First-principles data

- aqueous-phase silicon–oxygen bond scission by H2PO4⁻ in silicon oxynitride modeled as the Si(NH2)2(OH)-OSiH3 cluster, 3 further explicit waters, etchant at 1 mol/L, associative path: LC-ωPBE-D3(BJ)/SMD//B3LYP-D4 (remark: this method missed its lab check; the change with temperature is unreliable; probably overstates the barrier, as another protonated group would leave first) log10(k_Eyring/s⁻¹) per bond at 80 °C with 1 mol/L etchant 3.6, log10(k_Eyring/s⁻¹) per bond at 160 °C with 1 mol/L etchant 5.4
- β-Si3N4(0001) passivated by 6.0 NH2 and 6.0 NH per nm², etch step (*N)2(*NH)SiF + HCl(g) → (*N)(*NH)SiClF + *NH (HCl breaking the Si-N back bond (to *N)), 1.50 nm² cell: r2SCAN+rVV10 (remark: this method missed its lab check on barriers; a higher saddle may lie on the way; the saddle covers only a later part of the step) E(TS) − E(adsorbed state) 2.61 eV, saddle-point energy relative to the separated reactants 1.50 eV
- chlorine interstitial defect in amorphous In-Ga-Zn oxide of metal composition In:Ga:Zn = 2:3:1, Fermi level at the conduction band minimum, against ½Cl2: r2SCAN meta-GGA (remark: a learned potential made the glass; not checked against measurements) std. dev. of formation energy over sites, q = -1 0.57 eV
- lanthanum and tungsten co-doped HfO2, monoclinic P21/c polymorph, 6.25% and 3.12% of cation sites respectively, stress-free, one quasi-random Hf29La2WO64 cell: DFT-LDA (remark: not checked against measurements) ε∞ (mean) 5.09